PBEsol predicts that Fe5Pt2 in C2/m has a volume per atom of 12.5 A^3/atom.
r2SCAN+rVV10 predicts that C4H8N2O2Se in P-1 (-1.5% uniaxial strain along [010]) has a volume per atom of 9.4 A^3/atom.
PET-OMAD-S (machine-learned potential) gives YScO3 in Pnma (uniaxial strain ε = -3% along [001]) a volume per atom of 11.9 A^3/atom.
optB86b-vdW gives SnGe4C7 in P3m1 a volume per atom of 11.7 A^3/atom.